Computed values

| formula | space group | theory | result | measured |
|---|---|---|---|---|
| RbSc(SO$_{4}$)$_{2}$ | P$\bar{3}$ | r²SCAN | theoretical density 2.94 g cm⁻³; decomposition energy (negative if stable) -22 meV per atom; cohesion energy 5.00 eV/atom | - |
| YNbCo$_{4}$B$_{4}$ | P4/mmm | r²SCAN | theoretical density 7.21 g cm⁻³; decomposition energy (negative if stable) 35 meV per atom; cohesion energy 5.89 eV/atom; density of states at the Fermi energy 0.59 per eV per atom | - |
| BaNi$_{2}$Ge | Pnma | r²SCAN | theoretical density 7.17 g cm⁻³; decomposition energy (negative if stable) 185 meV per atom; cohesion energy 4.03 eV/atom; density of states at the Fermi energy 0.49 per eV per atom | - |
| TiNbSbO$_{6}$ | C2 | r²SCAN | theoretical density 5.37 g cm⁻³; decomposition energy (negative if stable) 10 meV per atom; cohesion energy 6.04 eV/atom | - |
| Ta3GaB4 | P-6m2 | r²SCAN | theoretical density 12.24 g cm⁻³; decomposition energy (negative if stable) 62 meV per atom; cohesion energy 7.09 eV/atom; density of states at the Fermi energy 0.27 per eV per atom | - |
| SrHfSeS$_{2}$ | Pnma | r²SCAN+rVV10 | theoretical density 5.76 g cm⁻³; cohesion energy 5.54 eV/atom | - |
| orthorhombic lutetium molybdate | - | r²SCAN | theoretical density 4.06 g cm⁻³; decomposition energy (negative if stable) -17 meV per atom; cohesion energy 6.21 eV/atom | - |
| Ca$_{2}$GaN | Cmcm | r²SCAN+rVV10 | theoretical density 3.39 g cm⁻³; decomposition energy (negative if stable) 57 meV per atom; cohesion energy 3.86 eV/atom; density of states at the Fermi energy 0.31 per eV per atom | - |
| wurtz-stannite Li$_{2}$CdGeS$_{4}$ | - | r²SCAN+rVV10 | theoretical density 3.24 g cm⁻³; cohesion energy 3.61 eV/atom | - |
| hafnium silicon telluride | P$\bar{3}$m1 | rev-vdW-DF2 | theoretical density 8.07 g cm⁻³; decomposition energy (negative if stable) 163 meV per atom; density of states at the Fermi energy 0.25 per eV per atom | HfSiTe (P4/nmm): density = 8.47 g/cm³ (calculated from lattice parameters) |
| Sc$_{2}$ZrIn | P4/mmm | r²SCAN | theoretical density 5.34 g cm⁻³; decomposition energy (negative if stable) 44 meV per atom; cohesion energy 4.35 eV/atom; density of states at the Fermi energy 0.68 per eV per atom | - |
| TaVN$_{2}$ | P$\bar{6}$ | PBEsol | theoretical density 10.48 g cm⁻³; density of states at the Fermi energy 0.22 per eV per atom | - |
| MgZnGeTe$_{3}$ | R3m | r²SCAN+rVV10 | theoretical density 5.07 g cm⁻³; decomposition energy (negative if stable) 64 meV per atom; cohesion energy 2.99 eV/atom | - |
| W2O3(BO3)2 | Pc | r²SCAN | theoretical density 4.64 g cm⁻³; cohesion energy 6.51 eV/atom | - |
| boron carbide | Cm | r²SCAN | theoretical density 2.54 g cm⁻³; decomposition energy (negative if stable) -42 meV per atom; cohesion energy 6.60 eV/atom | B4C (R-3m): cohesive energy = 3020 kJ/mol; B4C (phase not stated): density = 2.51 g/cm³ (ceramic, hot pressed, minor secondary phases, porosity below 0.1%) |
| Na$_{3}$Ti$_{2}$Si$_{2}$O$_{8}$(PO$_{4}$) | Cc | r²SCAN | theoretical density 3.05 g cm⁻³; decomposition energy (negative if stable) 27 meV per atom; cohesion energy 5.82 eV/atom | - |
| AgHg2AsBr2 | I-42d | r²SCAN | theoretical density 6.66 g cm⁻³; decomposition energy (negative if stable) 20 meV per atom; cohesion energy 1.90 eV/atom | - |
| Sr$_{3}$WP$_{4}$ | I$\bar{4}$3m | PBE | theoretical density 4.52 g cm⁻³; decomposition energy (negative if stable) 170 meV per atom; cohesion energy 4.13 eV/atom | - |
| Cs$_{2}$BiReO$_{6}$ | C2/c | r²SCAN | theoretical density 5.43 g cm⁻³; decomposition energy (negative if stable) 45 meV per atom; cohesion energy 4.61 eV/atom | - |
| Ba$_{2}$Y$_{5}$Mg$_{6}$ | I4/mmm | r²SCAN | theoretical density 3.46 g cm⁻³; cohesion energy 2.76 eV/atom | - |
| Ra$_{3}$Hg | P6$_{3}$/mmc | r²SCAN | theoretical density 5.73 g cm⁻³; decomposition energy (negative if stable) 181 meV per atom; cohesion energy 1.30 eV/atom; density of states at the Fermi energy 1.17 per eV per atom | - |
| B2 VRu | Pm-3m | r²SCAN+rVV10 | theoretical density 9.46 g cm⁻³; cohesion energy 6.12 eV/atom; density of states at the Fermi energy 0.97 per eV per atom | - |
| CsBOS | Cmc2$_{1}$ | r²SCAN+rVV10 | theoretical density 3.22 g cm⁻³; cohesion energy 5.02 eV/atom | - |
| Sr$_{2}$SnI$_{6}$ | R$\bar{3}$m | r²SCAN+rVV10 | theoretical density 4.45 g cm⁻³; decomposition energy (negative if stable) 16 meV per atom; cohesion energy 3.24 eV/atom | - |
| ZrMoO$_{2}$(PO$_{4}$)$_{2}$ | P4/n | r²SCAN+rVV10 | theoretical density 4.10 g cm⁻³; cohesion energy 6.01 eV/atom | - |
| Pt$_{2}$Pb | I$\bar{4}$2d | r²SCAN+rVV10 | theoretical density 17.75 g cm⁻³; decomposition energy (negative if stable) 2 meV per atom; cohesion energy 5.30 eV/atom; density of states at the Fermi energy 0.26 per eV per atom | - |
| Cs$_{2}$GeBrCl$_{3}$ | Aem2 | r²SCAN+rVV10 | theoretical density 3.53 g cm⁻³; decomposition energy (negative if stable) 33 meV per atom; cohesion energy 3.27 eV/atom | - |
| Ti4SnN3 | P63/mmc | r²SCAN | theoretical density 6.19 g cm⁻³; decomposition energy (negative if stable) 21 meV per atom; cohesion energy 6.09 eV/atom; density of states at the Fermi energy 0.50 per eV per atom | - |
| Sr$_{3}$GeS$_{4}$ | R3m | r²SCAN | theoretical density 3.58 g cm⁻³; decomposition energy (negative if stable) 30 meV per atom; cohesion energy 4.55 eV/atom | - |
| CsBi(SO$_{4}$)$_{2}$ | P$\bar{3}$ | r²SCAN+rVV10 | theoretical density 4.44 g cm⁻³; decomposition energy (negative if stable) 10 meV per atom; cohesion energy 4.39 eV/atom | - |
| Zr$_{2}$PTe$_{2}$ | R$\bar{3}$m | r²SCAN+rVV10 | theoretical density 6.19 g cm⁻³; decomposition energy (negative if stable) -24 meV per atom; cohesion energy 5.39 eV/atom; density of states at the Fermi energy 0.34 per eV per atom | - |
| TlScSe$_{2}$ | R$\bar{3}$m | r²SCAN+rVV10 | theoretical density 6.59 g cm⁻³; decomposition energy (negative if stable) -45 meV per atom; cohesion energy 4.45 eV/atom | - |